Computed values

The reaction Si-N + HBr → Si-Br + H-N of one molecule with one Si-N bond in amorphous Si52N56H16 (a model of Si-rich SiN:H at 13 at.% H concentration) (at one 1.75 Å bond picked as typical, with the attacked Si bonded to 1 H and 3 N, and the leaving N to 3 Si at angles of 108° and 133° to the bond) was studied in r²SCAN+rVV10 (remark: this method missed its lab check on reaction energies; the glass is a bond-switching model), where its change in Gibbs free energy on reaction at 1 bar per gaseous species and 25 °C equals 1.05 eV, its change in Gibbs free energy on reaction at 1 bar per gaseous species and 400 °C equals 1.64 eV and its change in Gibbs free energy on reaction at 1 bar per gaseous species and 900 °C equals 2.41 eV.